VWNi$_{2}$B$_{2}$ (#31) by r2SCAN -> net magnetic moment μ 0.00 μB per atom
Hf3Pt4 (R-3) by r2SCAN -> formation energy -1.17 eV atom⁻¹
Zr$_{7}$SnO$_{16}$ (#2) by HSE06 -> calculated band gap 4.81 eV
rocksalt SrO (#225) by PBEsol -> ρ$_{calc}$ 5.12 g/cm^3, energy relative to the most stable decomposition products -774 meV/atom; vs lab value: density 4.99 g/cm³ (rock salt, 300 K, X-ray density)